Calculated properties

| compound | space group | system | theory | remark | result |
|---|---|---|---|---|---|
| Ta(110) (clean surface) | - | surface Ta atom (bonded to H and 10 Ta, and to C and Pt of the adsorbate; level with the adsorbate-free surface's top heavy atom) beside reacted Pt(MeCp)Me3 (split into C8H13Pt (on Ta) and CH3 (on Ta)), adsorbed at a surface density of 0.81 × 10¹⁴ per cm² | r2SCAN ΔSCF on r2SCAN+rVV10 geometries | its lab check passed, but had no case like this; other products may be lower | Ta 4f7/2 core-level binding energy relative to E_F (calibrated against one experimental peak) 21.97 eV; E_B(Ta 4f7/2) − E_B(substrate Ta 4f7/2) 0.41 eV; Ta 4f7/2 CLS in the initial-state approximation, relative to the substrate peak 0.44 eV; Ta 4f7/2 XPS shift due to final-state effects, measured from the substrate's own peak -0.03 eV |
| CH₃OH* → CH₃O* + H* step on ruthenium(0001) carrying 3.1 preadsorbed N,N'-dimethylacetamidinate (Me-amd) ligands per nm² | - | 1.59 nm² cell, Me-amd: N,N'-dimethylacetamidinate | harmonic transition-state theory on RPBE//rev-vdW-DF2 | the reactant is unbound in this method, so this means little | log10 of the forward rate coefficient in s⁻¹ at 200 °C -5.7; log10 of the forward rate coefficient in s⁻¹ at 300 °C -2.8; log10 of the forward rate coefficient in s⁻¹ at 400 °C -0.8 |
| monoclinic HfO₂ | - | Si_Hf-Si_Hf pair, net magnetization 0 μB (q = 0), 1 μB (q = -1) | DFT-r2SCAN | one charge is never the lowest (negative U); one vibration describes it poorly; the host also self-traps holes; such barriers missed their lab check, and real ones can be far lower | classical h⁺ capture barrier (CCD curve crossing, q_initial = -1) 1.63 eV |
| the aqueous cleavage of the Nb-O bond of NbO(OH)2-ONbO(OH)2 (a cluster model of Nb2O5) by F⁻ | - | 3 further explicit waters, etchant at 1 mol/L, a path on which the metal first binds the new group | ωB97M-V/SMD//B3LYP-D4 | this method missed its lab check; rough, as its top isn't a saddle; the metal has fewer neighbors than in many solids, so may react far more easily than its film; the metal may hold too few waters; ωB97M-V's barriers on metals are below measured ones; forms with a further bridge, which can be much lower, were left out | free energy of activation ΔG_act (25 °C, max. rise from reactants or any prior minimum) 43.1 kJ mol⁻¹; log10 of the pseudo-first-order Eyring rate constant per bond in s⁻¹ at 25 °C and 1 mol/L etchant 5.3 |
| Si2Cl6 adsorbed on Co/Si-terminated CoSi(100) precovered with 0.6 iPr-dad per nm² | - | 1.56 nm² cell, iPr-dad: 1,4-diisopropyl-1,4-diazabutadiene | RPBE//rev-vdW-DF2 | the same calculation in rev-vdW-DF2 missed its lab check on clean surfaces; an adsorbed state may be short-lived; the clean surface's cell may differ in width | E_ads − E_ads(clean surface), positive if weaker 0.27 eV |
| bare α-Al₂O₃(1-102) slab | - | etch step *AlF2 + HF(g) → *AlF2-F + H (on 1 O), where F is shared with Al (HF splitting its H-F bond; once the site has reacted with 2 HF), supercell cross-section 1.22 nm² | rev-vdW-DF2//r2SCAN+rVV10 | not checked against measurements; a barrierless path may exist; a higher saddle may lie on the way; the saddle covers only a later part of the step | activation energy relative to the start of the reaction path 0.02 eV; TS energy relative to isolated reactants -1.75 eV; overall activation energy (maximum energy increase from any state to any subsequent state) 0.02 eV |
| otherwise H-covered Ge(110) | - | reaction Si(SiH3)4(g) → Si(SiH3)3* + SiH3* (dissociative adsorption) at two bonded surface atoms (bare Ge and bare Ge), 1.36 nm² cell | HSE06-D3(BJ)//r2SCAN+rVV10 | not checked against measurements | adsorption energy prior to reaction, negative for binding -0.86 eV; energy of reaction, from isolated reactants to product -2.21 eV |
| Al₃Zr₄ | P6/mmm | V_Al-Cᵢ pair, in a hole beside the vacant site | LAK + defect scattering theory | not checked against measurements | Tr(Δρ_0)/(3c) (c → 0) 65.5 μΩ cm per at.% |
| amorphous Ga-Zn oxide (Ga:Zn = 1:5) | - | O atom (neighbours Ga at 1.84 Å (which has 4 O), Zn at 1.88 Å (4 O), Zn at 1.91 Å (4 O)), defect-free, quenched sample 4, 1 eV broadening, energy scale calibrated to ZnO's measured peak | r2SCAN with half a core hole | not checked against measurements; a learned potential made the glass | O K-edge peak absorption cross section (single peak) 1.35 Mb |
| cubic diamond (C) | - | Hᵢ-V_C pair, net magnetization 2 μB (q = -1), 1 μB (q = -2) | DFT-r2SCAN | such values missed their lab check | photoluminescence linewidth at 0 K for recombination of a valence-band hole with the defect in charge state -2 0.29 eV |
| adsorbate-free cubic-phase TaN(100) with structural distortion | - | surface N atom (bonded to 5 Ta, and to Mo of the adsorbate; 0.6 Å below the adsorbate-free surface's top heavy atom) beside the adsorbed product of the step MoO2Cl2 → MoO2Cl* + Cl*, adsorbed at a surface density of 0.65 × 10¹⁴ per cm² | r2SCAN on r2SCAN+rVV10 geometries | the thin slab distorts; the surface is metastable, as it has a lower form; the program warned about the relaxation's electronic state; the product may have lower forms | Bader atomic charge q(N) in the electronic ground state -1.73 e; atoms-in-molecules (AIM) charge on N with the core vacancy present and its charge counted -1.45 e |
| Al₂O₃/4H-SiC(0001) interface | - | added F atom (bonded to 1 C at 1.48 Å and 1 Al at 2.15 Å with an angle of 112°; 0.4 Å into the amorphous Al2O3 from the interface at the C face (000-1) of 4H-SiC) at a C dangling bond (backed by three Si) with added F (charge 0; 0.4 Å into the 4H-SiC from the interface at the C face (000-1) of 4H-SiC) in a stack | PBEsol ΔSCF on HSE06 geometries | atoms' shifts narrowly missed their lab check; one small model of the interface; includes a wider rearrangement of the stack | F 1s BE (vs. 4H-SiC VBM, calibrated to one measured line) 685.91 eV |
| the reaction Al(CH2CHCH2)(N(CH3)2)* → Al(CH2CHCH2)* + N(CH3)2* on Al-terminated Ni2Al3(10-11) | - | - | rev-vdW-DF2 | this method missed its lab check | activation barrier relative to the adsorbed reactant 0.81 eV |
| the reaction SiH2I2* → SiH2I* + I* on Si-terminated tetragonal MoSi2(112) precovered with 14.5 F per nm² | - | 1.24 nm² cell | harmonic transition-state theory on rev-vdW-DF2 | this method missed its lab check on clean surfaces' barriers; the layer has a lower arrangement that the search missed; the surface itself rearranges; the layer rearranges into a higher form than its reference, and a lower one may exist; may include a further rebuilding of the surface; only an estimate, as no saddle converged | decadic logarithm of the reactive sticking coefficient at 300 °C in the absence of blocking by the layer -42.4 |
| single Pb atom on freestanding 1T-ZrS₂ monolayer with one S vacancy in the top S layer | - | deposited from above, final relaxed position, 47 atoms in the periodic sheet | r2SCAN+rVV10 | the spin state depends on the k-mesh | HOMO energy relative to the vacuum level on the atom's side -5.03 eV; lowest unoccupied eigenvalue aligned to the electrostatic vacuum potential on the atom's side -4.93 eV |
| bare GaN(10-10) | - | ordered monolayer of the phosphonic acid C6H7O3P (R-PO(OH)2 → RPO3H* + H*, R = phenyl, H* on a surface anion), 3.04 molecules per nm², 1 per cell | rev-vdW-DF2 | not checked against measurements; protons moved, so the layer isn't quite the equation's product | per-molecule reaction energy ΔE_r (from the uncoated surface and gaseous reactant, ΔE_r < 0 favorable) -5.39 eV; ΔE_rxn per unit area (vs uncoated surface + gas, negative if exothermic) -16.4 eV/nm² |
| (Y, P)-codoped t-Hf₀.₅Zr₀.₅O₂ (P42/nmc) with dopants on 3.12% and 3.12% of cation sites, respectively | - | 0 GPa, Hf₁₅Zr₁₅YPO₆₄ quasirandom supercell, single configuration | DFT (LDA) | the same calculation in r2SCAN+rVV10 missed its lab check; linear only in small fields; functionals disagree widely | tr(ε^S)/3 (static, relative) 39.9; lowest principal low-frequency permittivity at constant strain, electronic plus ionic 25.9; second-largest principal static permittivity at constant strain 45.4; largest eigenvalue of the static dielectric tensor at fixed strain 48.5 |
| a-GaZnO (Ga:Zn = 1:2) | - | Zn atom (neighbours O at 1.92, 1.92 and 2.05 Å; H at 1.63 Å; nearest metal Zn at 2.60 Å; 1.63 Å from the defect) at an O vacancy with one H 3.9 Å away (charge -1; as H on metal; the missing O was bonded to 4 Zn; the metals nearest to the vacant site are Zn at 1.6 Å, Zn at 1.8 Å, Zn at 1.9 Å, Zn at 2.1 Å and Zn at 2.9 Å) | LAK on r2SCAN geometries | such values missed their lab check; a learned potential made the glass; it may ionize in a larger cell; metals trap two of the electrons, and in HSE06 such forms are almost never as stable as charge +1 | electric quadrupole interaction constant C_Q(⁶⁷Zn) 32.4 MHz; asymmetry parameter η of the electric field gradient tensor 0.38 |
| P | Cmce | A17 type, a < c < b, [001] tensile loading with all other stress components relaxed | r2SCAN+rVV10 | - | volume change at 30% tensile strain 17.6 %; volume change at 32.5% tensile strain 16.1 % |
| substitutional Mo on the Co sublattice at the Σ5 (310)/[001] STGB in fluorite CoSi₂ | - | most energetically favourable site, 1 impurity atom per 0.89 nm² | DFT-r2SCAN | a lower, rearranged form isn't counted | solute-to-nearest-Si distance for the Mo solute 2.47 Å; solute-to-nearest-Co distance for the Mo solute 2.78 Å; Bader charge on the Mo solute atom 0.36 e; atomic magnetic moment of the Mo solute, Hirshfeld partitioning 0.00 μ_B; Mo solute Voronoi volume 13.4 Å^3 |
| amorphous Si-O-C network in which 9% of the atoms are C and none are H (model stoichiometry Si₄₂C₁₀O₆₄) | - | reaction Si-C + HCl → Si-Cl + H-C of one molecule with one Si-C bond, attack at Si with 2 O and 2 C nearest neighbors, breaking a typical 1.89 Å bond to C, which has 4 Si neighbors and bond angles of 84°, 103° and 112° with that bond | transition-state theory on r2SCAN+rVV10 | not checked against measurements; the glass is a bond-switching model; other bonds change too; may be several orders of magnitude too high; rough, as the saddle's unstable mode wasn't resolved; no tunnelling or back reaction | log10 of the first-order rate constant in s⁻¹ at 25 °C for a molecule adjacent to the bond -33.0; log₁₀ of the pseudo-first-order rate constant per bond in s⁻¹, in equilibrium with gas at 1 bar and 25 °C -67.5 |
| InP | - | Ni_In center, net magnetization 3 μB (q = 0), 2 μB (q = -1) | DFT-HSE06 | such energies were too low in their lab check | vertical emission energy for radiative capture of an electron by the defect in charge state 0 0.98 eV; vertical photoionisation energy for electron release from charge state -1 1.33 eV; vertical absorption energy for exciting a valence band electron to the defect at charge 0 0.37 eV |
| In-Ga-Zn oxide (amorphous, 3:2:1 metal atomic ratio) | - | O atom (bonded to 3 Ga and 1 Zn at 1.89 to 2.35 Å), pristine, quenched model 4 | DFT-r2SCAN | such values missed their lab check; a learned potential made the glass | ¹⁷O quadrupolar coupling constant C_Q 4.29 MHz; asymmetry parameter η of the electric field gradient tensor 0.26 |
| In-Ga-Zn oxide (amorphous, 1:3:6 metal atomic ratio) | - | O atom (bonded to 1 In, 1 Ga and 1 Zn; 3.37 Å from the defect) at interstitial H (charge +1; as a hydroxyl; nearest metals Zn at 2.3 Å, Zn at 2.4 Å, Zn at 2.8 Å, Zn at 2.9 Å and In at 2.9 Å) | LAK on r2SCAN geometries | such values missed their lab check; a learned potential made the glass | ¹⁷O quadrupolar coupling constant C_Q 3.14 MHz |